Crystal	Symmetry	System	Method	Remark	Result
baddeleyite-type hafnia	-	complex of fluorine on the oxygen site and strontium on the hafnium site (F_{O}–Sr_{Hf}), charge 0, spin 1/2, on the O site with 3 Hf at a mean 2.08 Å, about C1 symmetry, nucleus: F with 2 Hf at 2.07 to 2.20 Å and 1 Sr at 2.30 Å, part of the defect, 3.09 Å from the atom with the most spin	r²SCAN on HSE06 geometries	this charge is never the stable one	net spin on the atom (in its Voronoi cell) 0.000 electrons
IGZO	#10	vanadium on the gallium site, Ga and Zn ordered in rows, charge 0, spin 1, about Cs symmetry, nucleus: Zn with 4 O at 1.98 to 2.00 Å, 3.18 Å from the atom with the most spin, mean of 2 alike	r²SCAN on HSE06 geometries	-	quadrupole coupling eQVzz/h of ⁶⁷Zn -5.67 MHz; net spin on the atom (in its Voronoi cell) 0.004 electrons
carbon	#227	substitutional titanium atom (Ti_{C}), charge +1, spin 1/2, about C1 symmetry, nucleus: C with 3 C at 1.46 to 1.53 Å and 1 Ti at 1.81 Å, 1.81 Å from the atom with the most spin, the higher in isotropic coupling's size of 2 such	DD-PBE0 on HSE06 geometries	-	isotropic ¹³C hyperfine coupling a 17.7 MHz; axial ¹³C hyperfine coupling b (A∥ = a + 2b) 21.9 MHz; net spin on the atom (in its Voronoi cell) 0.168 electrons
amorphous Ga-Zn-O with Ga:Zn = 2:1	-	Ga atom (bonded to 4 O; 3.77 Å from the defect) at an O vacancy (charge +2; the missing O was bonded to 2 Ga and 1 Zn; nearest metals Zn at 1.9 Å, Ga at 2.5 Å, Ga at 2.8 Å, Ga at 2.8 Å and Ga at 3.2 Å)	HSE06 on r²SCAN geometries	such values missed their lab check; a learned potential made the glass	quadrupole coupling C_Q of ⁷¹Ga 11.7 MHz